DFT results

1. pristine monoclinic HfO2(-111), one impact of a neutral 25 eV O atom, perpendicular impact, aimed 0.80 Å laterally from an O atom lying 1.2 Å beneath the top and 1.59 Å from a Hf atom 1.2 Å beneath the top, 0 K slab: r²SCAN molecular dynamics (remark: one trajectory, not a mean) kinetic energy of the atoms that stay (at the run's end, after 258 fs) 10.01 eV, gain in potential energy (at the run's end, after 258 fs) 9.70 eV, energy carried off by the damping that stands for the surrounding solid (at the run's end, after 258 fs) 5.48 eV
2. GaN(0001) with an Cl to top-Ga ratio of 3:4, one impact of a neutral 15 eV Ar atom, incident along the surface normal, on a trajectory passing 1.42 Å from the Cl atom 1.8 Å above the top and 0.16 Å from the Ga atom 0.1 Å below the top, substrate at 0 K: r²SCAN molecular dynamics (remark: one trajectory, not a mean) kinetic energy of the atoms that stay (at the run's end, after 338 fs) 4.47 eV, gain in potential energy (at the run's end, after 338 fs) 5.15 eV, energy carried off by the damping that stands for the surrounding solid (at the run's end, after 338 fs) 3.26 eV
3. Cl-terminated Si(100)-(2×1) with 3.4 Cl per nm² replaced by F, one impact of a neutral 25 eV Ar atom, θ = 0°, impact point 0.1 Å from the uppermost Si atom, impact parameter 0.58 Å to an F at +1.5 Å and 0.10 Å to an Si at 0 Å relative to the top, T_s = 0 K: r²SCAN molecular dynamics (remark: one trajectory, not a mean) kinetic energy of the atoms that stay (at the run's end, after 493 fs) 5.47 eV, gain in potential energy (at the run's end, after 493 fs) 8.77 eV, energy carried off by the damping that stands for the surrounding solid (at the run's end, after 493 fs) 10.07 eV
4. bare amorphous Al2O3, one impact of a neutral 25 eV Ar atom, incident along the normal, aimed at a point 0.1 Å from the highest atom, which is O, on a line that passes 0.10 Å from O at the top and 1.49 Å from Al 0.5 Å below the top, slab at 0 K: r²SCAN molecular dynamics (remark: the total energy wasn't well conserved; one trajectory, not a mean; a learned potential made the glass) kinetic energy of the atoms that stay (at the run's end, after 372 fs) 6.47 eV, gain in potential energy (at the run's end, after 372 fs) 6.87 eV, energy carried off by the damping that stands for the surrounding solid (at the run's end, after 372 fs) 11.56 eV